silicon carbide in #186, C_Si at the C core of the basal 90° Shockley partial, 4H polytype, Burgers vector 1/3⟨1-100⟩, line along ⟨11-20⟩, glide plane (0001), core structure: glide set, with the double-period reconstruction, one defect per 12.3 Å of line by r²SCAN -> d$_{NN}$(C), bulk, q = 0 1.67 Å, Lowdin charge of C, bulk defect in charge state 0 0.11 e, V$_{rel}$ in bulk (charge state 0) -9.8 Å3